(-111) face of β-ZrF4, reaction ZrBr* + F* + SiBr4(g) → ZrBr2* + SiFBr3(g) at a top Zr atom (originally bonded to 6 F), 1.80 nm² surface cell by ωB97M-V//r2SCAN+rVV10 (remark: not checked against measurements; a state may be metastable) → reaction energy of ligand uptake 0.07 eV
Cu (Fm-3m), free-standing 1.24 nm thick (111) film, 6 atomic layers, with 9 N atoms/nm² adsorbed in an ordered layer on the top face by RPBE on rescaled r2SCAN geometries (remark: not checked against measurements) → [E(slab + n N) − E(slab) − (n/2) E(N2)]/n without ZPE 2.22 eV
bare W(100), one impact of a neutral 25 eV He atom, incident along the normal, on a line that passes 1.08 Å from W at the top and 1.44 Å from W 1.5 Å below the top, slab at 0 K, depths below the host's highest atom, negative above it by r2SCAN molecular dynamics (remark: one trajectory, not a mean) → projectile depth in the 39.8 fs snapshot -3.15 Å
clean AlAs(110), band of the As-H stretch of AsH bonded to Al and C (one mode per cell) at the reacting site after the step AsH2C(CH3)3(g) → AsHC(CH3)3* + H* (at two bonded surface atoms (bare Al and bare As)), cell area 1.4 nm² by DFT (PBEsol) (remark: not checked against measurements; the product may have lower forms; rough, from few k-points) → in-plane IR intensity per cell (x + y) 85 km/mol
gas-phase dissociative electron attachment e⁻ + Zr(MeCp)(OMe) → Zr(OMe)⁻ + MeCp by PBE0-D3(BJ)//ωB97X-D3(BJ) (remark: not checked against measurements) → reaction threshold energy from thermochemistry at 0 K 4.05 eV
vacuum-separated Hf0.5Zr0.5O2 (001) slab containing 8 cation layers and constructed from the monoclinic structure (space group P21/c), Hf/Zr alternating plane by plane, after adsorption of 2 H2O per side per 27 Å² cell by r2SCAN on r2SCAN+rVV10 geometries (remark: not checked against measurements; sensitive to the arrangement of H) → magnitude of the vacuum-level offset between the two faces 0.31 eV
elementary step SiH2CH2CHCH2* → CH2CHCH2* + SiH2* on NiSi(111) with mixed Ni/Si termination by harmonic transition-state theory on RPBE//rev-vdW-DF2 → log10 kf(200 °C) in s⁻¹ 1.6, log10 kf(300 °C) in s⁻¹ 3.5, log10 kf(400 °C) in s⁻¹ 4.8, log10 of the reverse reaction rate per site in s⁻¹ at unit coverages and 300 °C -1.0
(0001) surface of α-Al2O3 with 5.1 HBr per nm² adsorbed on the clean surface, 1.37 nm² surface cell by r2SCAN+rVV10 → mean Bader charge of added H bonded to 1 O 0.62 e, ⟨d(H–O)⟩ for added H bonded to 1 O 0.975 Å
decomposition of adsorbed CCHCHCC to adsorbed CHCHCC and adsorbed atomic carbon on the Mo(111) surface by RPBE//rev-vdW-DF2 (remark: a much lower path may exist) → activation energy (Ea) relative to the adsorbed reactant state 1.26 eV
anatase-type TiO2 with Ti-site co-doping by 1 Ga and 1 Ta per 16 formula units, Pmm2 symmetry, lowest in energy of the configurations tested, relaxed at zero stress by r2SCAN+rVV10 (remark: not checked against measurements) → average bond length at the Ti sites 1.946 Å, effective number of nearest neighbors around Ti 5.9, average bond length at the Ga sites 1.967 Å, effective number of nearest neighbors around Ga 5.9, average bond length at the Ta sites 1.967 Å, effective number of nearest neighbors around Ta 5.9
LiF(100), reaction Li* + F* + CH4(g) → Li vacancy + Li(CH3)(g) + HF(g) at a top Li atom (originally bonded to 5 F), 1.18 nm² cell by HSE06-D3(BJ)//r2SCAN+rVV10 (remark: r2SCAN+rVV10 missed its lab check on which materials etch) → overall reaction energy, normalized per atom removed 6.79 eV
interstitial H at the coincidence interface of tetragonal MoSi2(110) with two sheets of graphene, most stable site, one solute atom per 0.71 nm², matched at 4:13 surface cells, rotated by 13.9°, graphene strained by 2.1% and 1.8% by r2SCAN+rVV10 (remark: an idealized interface, with no sites tried inside the graphene) → smallest H-Si spacing around the H solute 1.76 Å, smallest H-Mo spacing around the H solute 1.80 Å, q_Bader of the H solute -0.54 e, Voronoi polyhedral volume of the H solute atom 12.1 Å³
thermal ALD of WSi2 on Si-terminated tetragonal WSi2(112) from W((CH3)3CN)2(N(CH3)2)2, then SiHCl3, then H2, doses: 10 Pa for 2 s then 100 Pa for 10 s then 100 Pa for 10 s, with 5 s purges by a mean-field microkinetic model on rev-vdW-DF2 (worse than guessing on published processes) (remark: this model missed its lab check; growth from the precursor alone may be false; the model has no sink for the precursor's carbon, so any that stays limits growth; some by-products' volatility is assumed; saturation is unsure, as dense layers rebuild the surface; no growth of WSi2, with solid Si3N4 favoured; that may be false, as this functional puts deposition too far uphill; not yet steady) → net per-cycle Si growth at 300 °C 0.0084 atoms/nm², net per-cycle W growth at 300 °C 0.00 atoms/nm²
cubic yttrium(III) oxide (Ia-3), H in an interstitial position, charge 0, spin 1/2, about C3 symmetry, nucleus: Y with 6 O at 2.25 to 2.32 Å, 4.14 Å from the atom with the most spin, mean of 3 alike by hybrid DFT (HSE06) (remark: this charge is never the stable one) → Voronoi spin population of the atom 0.000 electrons
amorphous HfO2 between TiN(001) electrodes, O atom (bonded to 2 Hf at 1.91 to 2.03 Å with an angle of 126°; 4.3 Å into the amorphous HfO2 from the electrode's outer plane) in a stack by LAK ΔSCF on r2SCAN geometries (remark: atoms' shifts narrowly missed their lab check; one small model of the interface; the stack has a lower, rebuilt form; the oxide's binding energies are probably too high) → O 1s core-level binding energy referenced to EF and calibrated against one experimental peak 530.82 eV
distorted, bare (100) slab of cubic TaN, N atom (bonded to H and 2 Si, and to Ta of the surface) of intact adsorbed SiMe3(NHSiMe3), coverage = 0.65/nm2 by r2SCAN on r2SCAN+rVV10 geometries (remark: the thin slab distorts; the surface is metastable, as it has a lower form; at best metastable, as a reacted form is lower; the hole is probably overscreened in this small cell) → q_Bader(N) with the core hole (hole charge included) -1.62 e, screening electrons gained by the adsorbate with the core hole (Bader count, which overstates charge transfer) 0.52
indium-doped wurtzite AlN (16.7% of cation sites), (0001) layer biaxially strained by +3%, one quasi-random Al40In8N48 structure, one polar domain by DFT-LDA (remark: not checked against measurements) → piezoelectric stress coefficient e33 2.06 C/m2, piezoelectric stress coefficient e31 -0.49 C/m2, piezoelectric stress coefficient e15 -0.21 C/m2, thin-film piezoelectric stress constant e31,f (clamped) -1.27 C/m2
CH3NCH2 adsorbed on the Al/Ni termination of NiAl(110) by RPBE//rev-vdW-DF2 (remark: the same calculation in rev-vdW-DF2 missed its lab check) → surface binding energy of the adsorbate, Eb (negative if bound) -0.16 eV, formation energy E_f with respect to gaseous CH4, NH3 and H2 3.16 eV
3R-molybdenum(IV) sulfide (R3m), substitutional Fe impurity at the Mo site by hybrid DFT (HSE06) (remark: this method missed its lab check) → highest stable charge state 0.00 e
rutile SnO2 (P42/mnm), N on O's site, charge +2, spin 1/2, about C1 symmetry, nucleus: Sn with 5 O at 2.02 to 2.06 Å and 1 N at 2.25 Å, 2.25 Å from the atom with the most spin by r2SCAN on HSE06 geometries (remark: this charge is never the stable one; the isotropic part lacks core polarization) → isotropic ¹¹⁹Sn hyperfine coupling constant A_iso 197 MHz, axial hyperfine parameter b(¹¹⁹Sn) in A∥ = a + 2b 6.26 MHz
B in place of one Si atom 4.5 Å below the Si-terminated hexagonal MoSi2(10-11) surface by BEEF-vdW on rescaled rev-vdW-DF2 geometries (remark: the same calculation in rev-vdW-DF2 missed its lab check on pure metals) → E_subst for B replacing Si, with μ(B) = E(BH3, gas) − (3/2)E(H2, gas) and μ(Si) = E(solid Si) per atom 0.56 eV
the gas-phase reaction HfCpCl3 + SiH3NHSiH3 → Hf(N(SiH3)2)CpCl2 + HCl, second reactant: a molecular model of an imide bridge; surface modeled: silicon nitride by r2SCAN-D4//ωB97X-D3(BJ) (remark: not checked against measurements; the saddle lies below the separated products) → enthalpic barrier at 298 K from infinitely separated reactants along the singlet reaction path 64.1 kJ/mol
CHC(O)CHCO* + O* -> CC(O)CHCO* + OH* on Ru (10-11) by optB88-vdW//rev-vdW-DF2 (remark: not checked against measurements) → reaction energy at infinite separation of the adsorbed species 0.27 eV
bixbyite In2O3 (Ia-3), interstitial Cu, charge +1, no free-carrier scattering, 1e20 defects/cm³ by r2SCAN + T-matrix and Boltzmann transport (remark: this method missed its lab check on dopants that give free carriers; the defect's scattering is probably a little low; rough, as an atom is too loosely held to be harmonic) → avg. phonon-defect scattering rate (ΔIFC only, f = 0.5 THz) 0.70 ns⁻¹, avg. phonon-defect scattering rate (ΔIFC only, f = 1 THz) 19 ns⁻¹, avg. phonon-defect scattering rate (ΔIFC only, f = 1.5 THz) 190 ns⁻¹, avg. phonon-defect scattering rate (ΔIFC only, f = 2 THz) 220 ns⁻¹, avg. phonon-defect scattering rate (ΔIFC only, f = 3 THz) 100 ns⁻¹, avg. phonon-defect scattering rate (ΔIFC only, f = 4 THz) 73 ns⁻¹
nitrogen–sulfur neutral-atom pair in isolation, lowest state identified, spin-unrestricted SCF by scalar-relativistic LDA (remark: unlike r2SCAN's) → number of unpaired electrons (nα − nβ) at r = 0.15 Å 1
amorphous-phase InGaZnO4, 24 In atoms, quenched structure 7, no defects by DFT (r2SCAN) (remark: not checked against measurements; a learned potential made the glass) → mean In 1s core-level binding-energy shift in the initial-state approximation for the 12 sites bonded to 5 O, with respect to the mean of all In sites 0.10 eV, mean In 1s core-level binding-energy shift in the initial-state approximation for the 10 sites bonded to 6 O, with respect to the mean of all In sites -0.10 eV
an isolated pair of neutral S and Te atoms, lowest electronic state found, relative to the separate atoms by scalar-relativistic Hartree-Fock (remark: not checked against measurements) → energy relative to the separated atoms at R = 1.3 Å 45.91 eV, energy relative to the separated atoms at R = 1.4 Å 29.81 eV, energy relative to the separated atoms at R = 1.5 Å 18.56 eV, energy relative to the separated atoms at R = 1.6 Å 10.88 eV, energy relative to the separated atoms at R = 1.8 Å 2.470 eV, energy relative to the separated atoms at R = 2 Å -0.704 eV
La/P co-doped tetragonal Hf0.5Zr0.5O2 (P42/nmc) with 6.25% La and 6.25% P on the cation sites, zero external stress, random alloy modelled by one Hf14Zr14La2P2O64 SQS by DFT (r2SCAN) (remark: not checked against measurements; the tetragonal cell is distorted, and is tetragonal only on average) → smallest pseudocubic lattice constant 5.114 Å, intermediate pseudo-cubic cell parameter 5.139 Å, long-axis lattice parameter of the pseudocubic cell 5.231 Å
ZrO2:Y,Sc (P21/c monoclinic), Y on 6.25% and Sc on 6.25% of cation sites, compensating vacancies on 3.12% of O sites, zero external stress, random alloy modelled by one Zr28Y2Sc2O62 SQS by HSE06 on r2SCAN+rVV10 geometries (remark: not checked against measurements; a more distorted form of the stress-free polar phase is lower) → relative energy (polar Pca2_1 phase = 0) -55.3 meV per formula unit
the Σ55 (9-52)[11-2] symmetric tilt grain boundary in bcc Ta by DFT (PBEsol) (remark: the same calculation in r2SCAN missed its lab check; may depend on the cell's size) → specific grain boundary energy 1.421 J/m²
the gas-phase reaction Hf(CH3)2Cp2 + cyclo[OSiH2OSiH2OSiH2OSiH2] → Hf(OSiH2OSiH2OSiH2OSiH2CH3)(CH3)Cp2, second reactant: a molecular model of a siloxane ring of four Si; surface modeled: silica by transition-state theory with Eckart tunneling on ωB97M-V//ωB97X-D3(BJ) (remark: not checked against measurements) → log₁₀ of the second-order rate constant (cm³ molecule⁻¹ s⁻¹) in the infinite-pressure limit at 100 °C -28.2, log₁₀ of the second-order rate constant (cm³ molecule⁻¹ s⁻¹) in the infinite-pressure limit at 200 °C -26.1, log₁₀ of the second-order rate constant (cm³ molecule⁻¹ s⁻¹) in the infinite-pressure limit at 300 °C -24.7, log₁₀ of the second-order rate constant (cm³ molecule⁻¹ s⁻¹) in the infinite-pressure limit at 400 °C -23.6
vitreous Si4O5N2, one triplet O2 molecule by r2SCAN on r2SCAN+rVV10 geometries (remark: not checked against measurements; a learned potential made the glass; the search can miss sites where the gas takes an electron or reacts) → incorporation energy at the lowest-energy site (relative to the isolated gas species, negative if bound, median of 5 supercells) 0.02 eV